DFT results

Compound	Space group	System	Method	Remark	Result
In4Bi3P	I4mm	-	PBE	-	calculated band gap 0.00 eV
Fe4Ni	I4/mmm	-	revPBE	doubtful: it includes the strain energy of another functional's geometry	formation energy -0.01 eV per atom
HfZrTiN3	I4mm	O dopant on a N site (O_N) (next to 4 Hf, 1 Ti and 1 Zr), 6.67% O substitution	PBE	-	density of states within about 0.4 eV of the Fermi level 0.380 states/eV per atom
Li4Rh2HgSi	R3m	Ga dopant on a Si site (Ga_Si), 1 of 4 replaced	LDA	-	lattice constant a 4.179 Å; lattice constant c 20.86 Å; mean distance from the doped site to its 8 nearest neighbours 2.543 Å; change in volume per atom 0.859 %